First-principles data

compound  symmetry  case  functional  remark  total magnetic moment per cell [μ_B]
CaPd12  P6/mmm, #191  cobalt at the palladium position (10-fold site), 1 in 36  HISS  doubtful  13.34